DFT results

Si dangling bond (backed by three Si) with added F near the interface of SiO2 on Si0.75Ge0.25(001) strained to Si, 0.8 angstroms inside the Si0.75Ge0.25 from interface 2; HISS (remark: one site in one model; shallow levels aren't counted; a lower structure may be missing); stable charge across the gap of Si0.75Ge0.25 0.00 e